DFT results

| Crystal | System | Method | Remark | Log10 of the equilibrium fractional coverage by the intact molecule, ignoring reactions (250 °C) |
|---|---|---|---|---|
| a-SiO2 (4.1 OH/nm²) | bis(tert-butylimido)bis(dimethylamido)molybdenum adsorbed on a full inhibitor layer of trimethoxy(propyl)silane (bound by Si(nPr)(OMe)3 + H* → SiC5H13O2* + CH4O; 2.8 per nm²), 1.45 nm² cell, gas at 10 Pa | transition-state theory on ωB97M-V//r²SCAN+rVV10 | not checked against measurements; one patch of a glass that a learned potential made; the slab has a lower form; with estimated vibrations | -7.5 |
| a-Ta2O5 (4.7 OH/nm²) | H2 adsorbed on a full inhibitor layer of butylphosphonic acid (bound by BuPO3H2 + OH* → PC4H10O3* + H2O; 4.7 per nm²), 1.27 nm² cell, gas at 10 Pa | transition-state theory on ωB97M-V//r²SCAN+rVV10 | r2SCAN+rVV10 missed its lab check on layers' densities and losses; one patch of a glass that a learned potential made; the reference surface relaxed to a lower form; the slab has a lower form | -7.3 |